Simulation summary

Q: What does DFT (r2SCAN) give for a P-for-O substitution in beta-gallium(III) oxide (q = +1, 3-fold coordinated O site, host O–Ga bond lengths 1.84–1.94 Å) (remark: such values missed their lab check, which had only other elements)?
A: The initial-state ΔE_B(Ga 2p) w.r.t. perfect crystal (avg. of 2 atoms at r = 2.2 Å from defect center, lower-valued of 2 site types at this r) is 0.50 eV, the initial-state ΔE_B(Ga 2p) w.r.t. perfect crystal (one atom at r = 2.2 Å from defect center, higher-valued of 2 site types at this r) is 0.62 eV, the initial-state Ga 2p core-level binding-energy shift relative to the perfect crystal, averaged over 2 atoms 3.0 Å from the defect center is 0.80 eV and the defect-induced change in the 2p binding energy of one gallium atom 3.3 Å from the center of the defect (initial-state model, relative to the perfect crystal) is 0.79 eV.

Task: estimate the LAK on r2SCAN geometries result for a Zn atom (bonded to 4 O; 3.94 Å from the defect) at an O vacancy (charge 0; the missing O was bonded to 1 In, 2 Ga and 1 Zn; nearest metals In at 1.2 Å, Ga at 1.7 Å, Ga at 2.3 Å, Zn at 2.6 Å and In at 3.6 Å) in amorphous InGaZnO4 (cooled at 270 K/ps) (remark: such values missed their lab check; a learned potential made the glass).
Answer: ⁶⁷Zn NQCC (C_Q) -21.4 MHz

Task: estimate the DFT-PBEsol result for interstitial H in beta-Si3N4 [P63/m] (in the lowest form on its migration path) (remark: not checked against measurements).
Answer: lowest diagonal component of the elastic dipole tensor in its principal axes, for charge state -1 and a Fermi level at the valence band edge (positive if it swells the crystal) 3.1 eV, intermediate principal value of the elastic dipole tensor (positive = expansive) for charge state -1, Fermi level at the VBM 4.4 eV and largest principal value of the elastic dipole tensor in charge state -1 with the Fermi level at the VBM (positive for lattice expansion) 11.5 eV

Task: estimate the ωB97M-V//ωB97X-D3(BJ) result for gaseous P(NH2)⁺ (cation of: amidophosphorus).
Answer: spin degeneracy of the electronic ground state 2

Task: estimate the DFT (r2SCAN) result for an Al self-interstitial in Al3Ni intermetallic [Pnma, #62] (remark: not checked against measurements; its lowest form is Al on Ni's site plus Ni interstitial).
Answer: migration volume ΔV_m along [001] -0.4 Å3, effective attempt frequency from the Vineyard formula, c direction 53 THz and unstable-mode frequency (magnitude) at the saddle point for diffusion along [001] 1.8 THz

Q: What does r2SCAN molecular dynamics give for one impact of a neutral 8 eV He atom on adsorbate-free W(100) (normally incident, aimed 0.55 Å from a top-layer W atom and 1.49 Å from one 1.5 Å deep, substrate temperature 0 K, depths relative to the highest substrate atom, negative above it) (remark: one trajectory, not a mean)?
A: The total kinetic energy of the slab atoms after 20.4 fs is 0.44 eV, the total kinetic energy of the slab atoms after 24 fs is 0.45 eV, the total kinetic energy of the slab atoms after 27.4 fs is 0.44 eV, the total kinetic energy of the slab atoms after 30.9 fs is 0.42 eV, the total kinetic energy of the slab atoms after 34.3 fs is 0.39 eV and the total kinetic energy of the slab atoms after 76.1 fs is 0.11 eV.

Task: estimate the r2SCAN-D4/SMD//B3LYP-D4 result for the reaction of Si(NH2)2F-NHSiH3 (SiN cluster model) with liquid water to break the Si-N bond (pure water, 6 explicit water molecules added, via the associative pathway) (remark: this method missed its lab check; the change with temperature is unreliable; ωB97M-V's Si-N barriers are far below those from measured etch rates).
Answer: common logarithm of the transition-state theory (TST) rate per bond per second in pure water at 80 °C 5.5 and common logarithm of the transition-state theory (TST) rate per bond per second in pure water at 160 °C 4.9

Task: estimate the RPBE//r2SCAN+rVV10 result for the reaction In(HCOO)2* + F* → In vacancy + InF(HCOO)2(g) at a top In atom (originally bonded to 6 F) on InF3(01-12) (1.17 nm² cell) (remark: not checked against measurements; a state may be metastable).
Answer: energy cost of releasing the etch product from the surface into the gas phase 2.53 eV

Q: What does RPBE//rev-vdW-DF2 give for SiHI3* → SiHI2* + I* on the Si-terminated TaSi2(10-12) surface (remark: not checked against measurements; the surface itself rearranges)?
A: The reaction energy relative to isolated adsorbed species, without coadsorbate interactions is -1.01 eV.

Task: estimate the ωB97M(2) with measured sublimation enthalpies result for the reaction Ru(C6H6)(tmm)(g) + 8 N2O(g) → Ru(s) + C6H6(g) + 4 CO2(g) + 3 H2(g) + 8 N2(g) (tmm: trimethylenemethane) (remark: the same calculation in ωB97M-V missed its lab check).
Answer: ΔH_298K for the reaction -24.82 eV

Q: What does detailed balance with unit sticking on r2SCAN+rVV10//rev-vdW-DF2 give for surface-bound CH3CH(CH3)CH3 on aluminum-terminated Al3Ti(110) (remark: the same calculation in rev-vdW-DF2 missed its lab check on binding energies)?
A: The log₁₀ of the desorption rate coefficient in s⁻¹ at 200 °C is 12.1, the log₁₀ of the desorption rate coefficient in s⁻¹ at 300 °C is 12.6 and the log₁₀ of the desorption rate coefficient in s⁻¹ at 400 °C is 12.9.

Q: What does DFT (r2SCAN) give for Zn/Si co-substituted wurtzite Al0.67Sc0.33N with cation-site fractions of 4.17% Zn and 4.17% Si (0 GPa, Al28Sc16Si2Zn2N48 quasirandom supercell, single configuration)?
A: The static relative permittivity ε_r normal to c at constant strain is 9.66 and the static relative permittivity ε_r along c at constant strain is 13.18.

Task: estimate the DFT (r2SCAN) result for the asymmetric 41.0° grain boundary (1 -11 7)/(3 -3 1) (Σ57) in fcc Rh.
Answer: maximum interstitial hole radius, hole centre to nearest atom centre 2.12 Å

Q: What does PBEsol on HSE06 geometries give for F on a lattice site in diamond (carbon) (charge +2, spin 1/2, about C3v symmetry, nucleus: C with 3 C at 1.47 to 1.48 Å, with the most spin, mean of 3 alike)?
A: The isotropic ¹³C hyperfine coupling constant is 30.0 MHz, the b(¹³C) (where A∥ = a + 2b) is 25.3 MHz and the spin density integrated over the atom's Voronoi cell is 0.207 electrons.

Q: What does hybrid DFT (HSE06) give for a C-for-Al substitution in aluminum nitride (charge 0, spin 1/2, about Cs symmetry, nucleus: Al with 4 N at 1.85 to 1.99 Å, 3.06 Å from the atom with the most spin, mean of 2 alike)?
A: The e²qQ/h of ²⁷Al is 7.05 MHz, the EFG asymmetry parameter η is 0.64, the spin density integrated over the atom's Voronoi cell is 0.012 electrons, the atomic s spin population ρ_s (PAW sphere) is 0.002 electrons, the integrated p spin density inside the atomic PAW sphere is 0.002 electrons and the d-projected spin magnetization within the atom's PAW sphere is 0.002 electrons.

Task: estimate the DFT (LDA) result for wurtzite AlN with Y on 8.33% of the cation sites ((0001) film at -1% biaxial strain, one quasi-random Al44Y4N48 cell) (remark: the same calculation in r2SCAN+rVV10 missed its lab check).
Answer: ion-clamped dielectric constant perpendicular to c 4.75 and electronic dielectric constant along [0001] 4.95

Q: What does LAK on r2SCAN geometries give for an O atom (bonded to 1 In, 2 Ga and 1 Zn; 3.84 Å from the defect) at interstitial H (charge -1; as H on metal; nearest metals In at 1.9 Å, In at 2.0 Å, Ga at 2.8 Å, Ga at 3.0 Å and In at 3.3 Å) in amorphous In-Ga-Zn oxide (In:Ga:Zn = 2:2:1) (remark: such values missed their lab check; a learned potential made the glass; usually not the lowest form at this charge)?
A: The ¹⁷O quadrupolar coupling constant C_Q is 2.99 MHz.

Task: estimate the RPBE at r2SCAN's lattice result for Al on C's site in 4H-SiC [P63mc] (4H polytype, charge +4, Cs symmetry).
Answer: shortest Al–C bond length at the defect (96-site supercell, single k-point) 2.007 Å

Task: estimate the harmonic transition-state theory on rev-vdW-DF2 result for the surface step CHCHC(ads) → C2H2(ads) + C(ads) on C54-phase TiSi2(111) with Si termination (remark: this method missed its lab check on barriers; the surface itself rearranges; the saddle has no imaginary mode on a rigid slab).
Answer: log10 of the reverse rate constant in s⁻¹ at 300 °C, per site at unit coverages 2.5

Task: estimate the HISS result for incorporated water (one molecule, as H2O or two hydroxyls) in amorphous In-Ga-Zn-O with [In]:[Ga]:[Zn] = 3:1:1 (mean over sites beside voids, Fermi level at the conduction band minimum, against water vapour) (remark: a learned potential made the glass; not checked against measurements, and a related check on crystals missed; without dispersion).
Answer: formation energy (charge 0, as two hydroxyls) -1.12 eV and formation energy (charge 0, as a whole molecule) -0.50 eV

Q: What does HISS give for an O vacancy near the interface of SiO2 on the polar faces of 4H-SiC (3.5 Å into the amorphous SiO2 from interface 1, the Si face, (0001), of 4H-SiC against SiO2, total charge 0, reaction: Si-Si + H2 → Si-H + H-Si) (remark: one path at one site in one model; not checked against measurements)?
A: The energy of the initial state with respect to the neutral site plus free H2 is 0.08 eV, the E_TS relative to neutral site + H2(g) is 2.07 eV and the E_FS relative to neutral site + H2(g) is -1.30 eV.

Task: estimate the RPBE//rev-vdW-DF2 result for the reaction Ni(CO)4* → Ni(CO)3* + CO* on Al/Ni-terminated NiAl(110) precovered with 4.3 CO per nm² (A = 0.94 nm²) (remark: an adsorbed state may be short-lived; it may split as it lands; the reactant is unbound in this method, so this means little).
Answer: forward barrier E_a,fwd, referenced to the adsorbed reactant 0.09 eV

Q: What does HISS give for a regular As-As bond near the Al2O3/As-terminated In0.5Ga0.5As(001) interface (1.2 Å into the In0.5Ga0.5As from interface 2, the lower As-terminated (001) face of In0.5Ga0.5As against Al2O3, total charge 0, reaction: As-As + H2O → As-OH + H-As) (remark: one path at one site in one model; an end point may not be fully relaxed; the end is hardly a minimum; not checked against measurements)?
A: The E_FS relative to neutral site + H2O(g) is 0.62 eV.

Q: What does r2SCAN with HSE06 band edges give for a Co-for-Ga substitution in gallium(III) phosphide (remark: such peaks were too low in GaN; this method missed its lab check on levels)?
A: The peak emission energy E_em for hole capture at charge -2 (if radiative) is 1.72 eV.

Task: estimate the transition-state theory on ωB97M-V//r2SCAN+rVV10 result for bis(ethylcyclopentadienyl)ruthenium adsorbed on a full inhibitor layer of trimethoxy(propyl)silane (bound by Si(nPr)(OMe)3 + H* → SiC5H13O2* + CH4O; 2.8 per nm²) on OH-terminated amorphous SiO2 (4.1 OH nm⁻²) (1.45 nm² periodic slab, gas held at 10 Pa) (remark: not checked against measurements; one patch of a glass that a learned potential made; the slab has a lower form; with estimated vibrations).
Answer: log10(equilibrium coverage) of the molecularly adsorbed species at 250 °C, as a fraction of sites and with reactions neglected -8.1

Task: estimate the r2SCAN on r2SCAN+rVV10 geometries result for a C atom (bonded to 3 H and Si; one of 3 alike) of intact adsorbed SiMe3Cl on bare Co(0001) (coverage 1.19 per nm²) (remark: at best metastable, as a reacted form is lower; the hole is probably overscreened in this small cell).
Answer: Bader charge of C with the core hole (hole charge included) -1.46 e and increase in the adsorbate's Bader electron population with the core hole (an overestimate of the charge transfer) 0.31

Task: estimate the DFT-PBEsol result for a free-standing 1.2 nm thick (110) film of CoAl [Pm-3m] (6 atomic layers, with 8.9 F atoms/nm² adsorbed in an ordered layer on the top face).
Answer: perpendicular offset Δz of F above the highest-lying atom of the film 1.21 Å, shortest F(ads)–Al interatomic distance 1.98 Å and shortest F(ads)–Co interatomic distance 2.09 Å

Q: What does DFT (r2SCAN) give for AlN, layered hexagonal, buckling suppressed by constraint, Sc dopant on 16.7% of cation sites (pinned to the wurtzite polymorph's (0001) surface mesh, biaxial in-plane strain of +2%, cation disorder from a single Al40Sc8N48 SQS) (remark: not checked against measurements)?
A: The relative energy with respect to the wurtzite film is 203.3 meV per formula unit.

Task: estimate the r2SCAN+rVV10 result for a shorted capacitor of tetragonal (P4mm) PbTiO3 (001) between V(001) electrodes (16 cation planes thick, ending in TiO2 below and PbO above, bcc V strained to fit the film, abrupt single-domain model, polarized away from the top interface, planes counted from the interface that the polarization points away from) (remark: not checked against measurements; the electrode is strained by up to 7.9%).
Answer: cation ⟨q_Bader⟩ in cation layer 7 1.43 e, cation ⟨q_Bader⟩ in cation layer 8 2.28 e, cation ⟨q_Bader⟩ in cation layer 9 1.43 e, cation ⟨q_Bader⟩ in cation layer 10 2.28 e, cation ⟨q_Bader⟩ in cation layer 11 1.43 e and cation ⟨q_Bader⟩ in cation layer 12 2.28 e

Task: estimate the r2SCAN+rVV10 on r2SCAN geometries result for an extra Li atom in amorphous Al3O3N (charge +1, Fermi level at mid-gap, mean over cells' lowest sites) (remark: not checked against measurements; a learned potential made the glass).
Answer: solution energy referenced to bulk Li -1.81 eV and solution energy relative to a free lithium atom -3.43 eV

Task: estimate the LDA on r2SCAN+rVV10 geometries result for an O vacancy at the 180° domain boundary on the (010) plane in polar Pca2₁ Hf0.5Zr0.5O2 (wall propagation with each O staying in its own cation tetrahedron, tetragonal mode unflipped, zero polar-layer shift, (001)-layered cations, defect charge +1, 3-fold O site at (0.25, 0.75, 0.25) of the nonpolar prototype cell, areal defect density 1/(53 Å²)) (remark: not checked against measurements; the wall slides freely from some places; uncorrected for its images' field, which can attract the wall).
Answer: overall activation energy for the domain wall to cross the defect, easier direction 0.286 eV and overall migration barrier of the domain wall past the defect in the harder direction 0.322 eV

Q: What does r2SCAN+rVV10//rev-vdW-DF2 give for the reaction Mo((CH3)3CN)(N(CH3)2)* → Mo(N(CH3)2)* + (CH3)3CN* on Mo/N-terminated β-Mo2N(001) (remark: the same calculation in rev-vdW-DF2 missed its lab check; the program warned about an electronic state; a much lower path may exist; an earlier saddle may be higher)?
A: The forward barrier E_a,fwd, referenced to the adsorbed reactant is 1.66 eV.